Calculated properties

With r2SCAN, we obtain for a Ga atom (bonded to 4 O; 2.41 Å from the defect) at interstitial H (charge -1; as a hydroxyl; nearest metals Ga at 2.4 Å, Zn at 2.5 Å, In at 2.5 Å, Zn at 3.0 Å and In at 3.0 Å) in reduced-density amorphous InGaZnO4 (ρ = 4.75 g cm⁻³) (remark: not checked against measurements; a learned potential made the glass; it may ionize in a larger cell; metals trap two of the electrons, and in HSE06 such forms are almost never as stable as charge +1; without the cell's charged background, about 0.2 eV higher per unit of positive charge; with the core hole its sign may differ) an initial-state Ga 1s binding-energy shift (relative to its element's mean in the defect-free film) of 0.32 eV and an initial-state Ga 1s binding-energy shift (relative to the same atom without the defect) of 0.04 eV.